According to r²SCAN+U, monoclinic NiAuF5 in C2/c has an E above hull of 98 meV atom⁻¹, a density of 6.40 g/cm^3 and a formation enthalpy with spin-orbit coupling of -1.601 eV/atom. According to r²SCAN, monoclinic Rb2Cu2PuS4 in C2/m has a main component Vzz of the EFG tensor at Rb of -3.84 ×10²¹ V/m², an asymmetry parameter of the electric field gradient at Rb of 0.08, an absolute value of the nuclear quadrupole coupling constant of rubidium of 12.4 MHz, a highest nuclear quadrupole resonance frequency of rubidium of 6.20 MHz, a main component Vzz of the EFG tensor at Cu of -1.05 ×10²¹ V/m² and an asymmetry parameter of the electric field gradient at Cu of 0.60. According to r²SCAN, orthorhombic LaCoSi2 in Cmcm has a largest sphere-integrated spin magnetic moment of 0.55 μB. According to r²SCAN, Sr2Ti6O11N2 in Cm has a r2SCAN Eg w/o SOC of 2.17 eV. At the r²SCAN+rVV10 level, orthorhombic Ba4Sb4Se11 in Pnnm shows a hole mass along the b-axis of 0.74 mₑ, an effective hole mass parallel to a of 0.98 mₑ and a c-axis hole effective mass of 3.0 mₑ. At the r²SCAN level, BiZnInF6 in P312 shows a nearest-neighbour Zn–F distance of 2.04 Å, a nearest-neighbour Bi–F distance of 2.27 Å and a nearest-neighbour In–F distance of 2.77 Å. According to HSE06, cubic Cs2CuCmBr6 in Fm-3m has a computed Eg^dir of 4.05 eV and a computed SOC-corrected band gap of 3.51 eV. According to r²SCAN, SrYb2(PO4)2·2H2O in C2/m has a main component Vzz of the EFG tensor at Sr of -8.28 ×10²¹ V/m², an asymmetry parameter of the electric field gradient at Sr of 0.47, an absolute value of the nuclear quadrupole coupling constant of strontium of 61.0 MHz, a highest nuclear quadrupole resonance frequency of strontium of 9.99 MHz, a main component Vzz of the EFG tensor at P of 1.83 ×10²¹ V/m² and an asymmetry parameter of the electric field gradient at P of 0.05. At the r²SCAN level, hexagonal Zr6RhTe2 in P-62m (remark: metallic, and in good metals electrons carry most of the heat) shows a B/G ratio of 2.01, a longitudinal wave speed cL of 5.14 km/s, a shear sound velocity of 2.81 km/s, a Debye velocity of 3.14 km/s, a Debye characteristic temperature of 335 K and a κph,min of 0.77 W m⁻¹ K⁻¹. According to r²SCAN, cubic Ca3Ag8 in Im-3m has an elastic shear modulus of 20.3 GPa, a Young's modulus of elasticity of 54.4 GPa, a ν of 0.34, a density of 6.69 g/cm^3, a bulk modulus of 56.1 GPa and an A^U of 0.34. At the HSE06 level, rhombohedral CaIn2As2O7 in R32 shows a computed Eg^dir of 4.19 eV and a computed SOC-corrected band gap of 4.19 eV. According to r²SCAN, tetragonal TiNbRh2 in P4/mmm has a bare conduction-electron plasma energy Ep of 4.60 eV, a minimum unscreened plasma energy over polarizations of 3.20 eV, a lowest-energy plasmon of 9.76 eV, a quasi-static Q_LSPR (−ε1/ε2) at 633 nm of 0.06, a solar energy absorption of an opaque layer of 38 % and a T_vis of a 10 nm film of 17 %. According to r²SCAN, ZrAl3-type MnPd3 has a plasma energy of 3.73 eV, a √⟨v_F²⟩ of 3.25 ×10⁵ m/s, a product of electrical resistivity ρ and carrier mean free path λ of 14.7 ×10⁻¹⁶ Ω m², a lowest plasma frequency ωp of 2.41 eV, a maximum plasma energy ħω_p of 4.24 eV and a ρ × λ (best axis) of 11.8 ×10⁻¹⁶ Ω m². According to r²SCAN, MgZr in P4/nmm has a Zr-4d N(EF) per eV per Zr atom of 0.80. At the r²SCAN with spin–orbit coupling level, monoclinic BaAlSbSe4 in P21/m shows a spin splitting ΔEVB of 0.00 meV, a linear-in-k valence-band spin-splitting parameter of 0.00 eV Å, a spin-orbit-induced spin splitting in the conduction band of 0.00 meV and a spin-splitting parameter α of the conduction band of 0.00 eV Å. According to r²SCAN, tetragonal ZrNi12In3 in P4/mmm has an indium 5p occupation number per atom of 2.5 and an EF-referenced center of mass of the occupied In 5p partial DOS of -4.04 eV. At the HSE06 level, hexagonal YTe in P-6m2 shows a computed electronic band gap of 0.00 eV. Measurements on YTe (Fm-3m) find a band gap of 0 eV (a metal, no gap). At the HSE06 level, tetragonal In2TaCl6 in I4/mmm shows a computed Eg^dir of 1.38 eV. According to r²SCAN, orthorhombic La3Au4Al4 in Immm has a bare conduction-electron plasma energy Ep of 4.07 eV, a minimum unscreened plasma energy over polarizations of 3.10 eV, a lowest-energy plasmon of 12.25 eV, a quasi-static Q_LSPR (−ε1/ε2) at 633 nm of 0.23, a solar energy absorption of an opaque layer of 41 % and a T_vis of a 10 nm film of 34 %. According to r²SCAN, LaPt3Si2 in C2/m has an interband imaginary permittivity ε″ at 3 eV of 10 and an interband imaginary permittivity ε″ at 5 eV of 8.4. According to r²SCAN, trigonal BaMgCr2O8 in P-3m1 has a main component Vzz of the EFG tensor at Ba of -16.2 ×10²¹ V/m², an asymmetry parameter of the electric field gradient at Ba of 0.00, an absolute value of the nuclear quadrupole coupling constant of barium of 92.3 MHz, a highest nuclear quadrupole resonance frequency of barium of 46.2 MHz, a main component Vzz of the EFG tensor at Mg of -0.55 ×10²¹ V/m² and an asymmetry parameter of the electric field gradient at Mg of 0.00. At the r²SCAN shifted to the HSE06 gap level, YIrF6 in R-3 shows a refractive index perpendicular to the c axis at 589 nm of 1.57 and a nc(589 nm) of 1.59. At the r²SCAN level, FeCo4 in C2/m shows a main component Vzz of the EFG tensor at Fe of -1.12 ×10²¹ V/m² and an asymmetry parameter of the electric field gradient at Fe of 0.23. At the r²SCAN+rVV10 level, orthorhombic Ba2SrSnO in Imma shows an oxygen 2p occupation number per atom of 5.3 and an EF-referenced center of mass of the occupied O 2p partial DOS of -4.07 eV.